First-principles data

Task: estimate the MACE-MPA-0 (machine-learned potential) result for HgZnSSe (R3m).
Answer: bulk modulus K 52 GPa